{"formula": "amorphous SiO2 with 4.1 OH per 100 Å² of surface", "case": "SiH4 adsorbed, at a gas pressure of 10 Pa, in a 1.45 nm² simulation cell", "xc": "transition-state theory on r²SCAN+rVV10", "remark": "not checked against measurements; one patch of a glass that a learned potential made; the slab has a lower form", "log10 θ_mol,eq (fractional, non-reactive) at 250 °C": -7.4}
{"formula": "bare W(110)", "case": "dicarbonyl(methylcyclopentadienyl)(nitrosyl)molybdenum adsorbed on a full inhibitor layer of butanethiol (bound by BuSH → C4H9* + S* + ½ H2; 2.7 per nm²), less one molecule per cell,, 1.48 nm² cell, gas at 10 Pa", "xc": "transition-state theory on rev-vdW-DF2//r²SCAN+rVV10", "remark": "not checked against measurements; with estimated vibrations", "log10 θ_mol,eq (fractional, non-reactive) at 250 °C": -6.3}
{"formula": "Ru(0001) (clean surface)", "case": "tetrakis(tert-butoxo)hafnium adsorbed on a full inhibitor layer of pyridine (bound by pyridine → pyridine*; 2.5 per nm²), less one molecule per cell,, at a gas pressure of 10 Pa, in a 1.57 nm² simulation cell", "xc": "transition-state theory on r²SCAN+rVV10", "remark": "not checked against measurements; with estimated vibrations", "log10 θ_mol,eq (fractional, non-reactive) at 250 °C": -6.1}
{"formula": "amorphous HfO2 with 6.7 OH per 100 Å² of surface", "case": "tricarbonyl(trimethylenemethane)ruthenium adsorbed on a full inhibitor layer of acetic acid (bound by AcOH + OH* → C2H3O2* + H2O; 6.7 per nm²), less one molecule per cell,, at a gas pressure of 10 Pa, in a 1.19 nm² simulation cell", "xc": "transition-state theory on optB88-vdW//r²SCAN+rVV10", "remark": "not checked against measurements; one patch of a glass that a learned potential made; with estimated vibrations", "log10 θ_mol,eq (fractional, non-reactive) at 250 °C": -7.8}
{"formula": "bare Cu(111)", "case": "tricarbonyl(trimethylenemethane)ruthenium adsorbed on a full inhibitor layer of aniline (bound by aniline → C6H6N* + ½ H2; 5.4 per nm²), 1.48 nm² cell, gas at 10 Pa", "xc": "transition-state theory on optB88-vdW//r²SCAN+rVV10", "remark": "not checked against measurements; with estimated vibrations", "log10 θ_mol,eq (fractional, non-reactive) at 250 °C": -10.0}
{"formula": "amorphous Al2O3 with 7.2 OH per 100 Å² of surface", "case": "H2 adsorbed on a full inhibitor layer of acetylacetone (enol) (bound by Hacac + OH* → C5H7O2* + H2O; 3.6 per nm²), at a gas pressure of 10 Pa, in a 1.11 nm² simulation cell", "xc": "transition-state theory on HSE06-D3(BJ)//r²SCAN+rVV10", "remark": "r2SCAN+rVV10 missed its lab check on layers' densities and losses; one patch of a glass that a learned potential made; the slab has a lower form", "log10 θ_mol,eq (fractional, non-reactive) at 250 °C": -7.9}
{"formula": "pristine TiN(100)", "case": "TiCl4 adsorbed on a full inhibitor layer of aniline (bound by aniline → C6H6N* + ½ H2; 4.5 per nm²), at a gas pressure of 10 Pa, in a 1.78 nm² simulation cell", "xc": "transition-state theory on rev-vdW-DF2//r²SCAN+rVV10", "remark": "not checked against measurements; its electronic state is in doubt; the adsorbed precursor has a lower state, perhaps behind a barrier; with estimated vibrations", "log10 θ_mol,eq (fractional, non-reactive) at 250 °C": -9.4}
{"formula": "AlN(0001), with NH2 on three in four of the top Al atoms and NH3 on the rest, carrying the product of N-H* + Ru(EtCp)2 → N-Ru(EtCp)* + EtCpH", "case": "H2 adsorbed, at a gas pressure of 10 Pa, in a 1.00 nm² simulation cell", "xc": "transition-state theory on r²SCAN+rVV10", "remark": "not checked against measurements; the polar slab has an unscreened field; the precursor's own reaction is doubtful; the reference surface relaxed to a lower form", "log10 θ_mol,eq (fractional, non-reactive) at 250 °C": -7.4}
{"formula": "Mo(110) (clean surface)", "case": "H2 adsorbed on a full inhibitor layer of hexanethiol (bound by HexSH → C6H13* + S* + ½ H2; 2.6 per nm²), at a gas pressure of 10 Pa, in a 1.54 nm² simulation cell", "xc": "transition-state theory on r²SCAN+rVV10", "remark": "this method missed its lab check on layers' densities and losses", "log10 θ_mol,eq (fractional, non-reactive) at 250 °C": -7.4}
{"formula": "a-Si3N4 slab terminated by NH2 (4.3 nm⁻²) and NH (4.3 nm⁻²)", "case": "1,2,4-triazole adsorbed, at a gas pressure of 10 Pa, in a 1.16 nm² simulation cell", "xc": "transition-state theory on HSE06-D3(BJ)//r²SCAN+rVV10", "remark": "not checked against measurements; one patch of a glass that a learned potential made; the slab has a lower form", "log10 θ_mol,eq (fractional, non-reactive) at 250 °C": -2.9}
{"formula": "bare C54-TiSi2(001)", "case": "tetrakis(dimethylamido)hafnium adsorbed on a full inhibitor layer of pyridine (bound by pyridine → C5H4N* + H*; 3.8 per nm²), 1.57 nm² cell, gas at 10 Pa", "xc": "transition-state theory on r²SCAN+rVV10", "remark": "not checked against measurements; the slab has a lower form; with estimated vibrations", "log10 θ_mol,eq (fractional, non-reactive) at 250 °C": -8.9}
{"formula": "Co(0001) (clean surface)", "case": "MoOCl4 adsorbed, at a gas pressure of 10 Pa, in a 0.84 nm² simulation cell", "xc": "transition-state theory on optB88-vdW//r²SCAN+rVV10", "remark": "not checked against measurements; the adsorbed molecule has a nearly broken bond", "log10 θ_mol,eq (fractional, non-reactive) at 250 °C": 0.0}
{"formula": "Cu2O(100) with 5.6 bridging OH per nm² (a model of copper's native oxide)", "case": "tetrakis(dimethylamido)hafnium adsorbed on a full inhibitor layer of aniline (bound by aniline + OH* → C6H6N* + H2O; 4.2 per nm²), less one molecule per cell,, 1.43 nm² cell, gas at 10 Pa", "xc": "transition-state theory on rev-vdW-DF2//r²SCAN+rVV10", "remark": "not checked against measurements; with estimated vibrations", "log10 θ_mol,eq (fractional, non-reactive) at 250 °C": -8.6}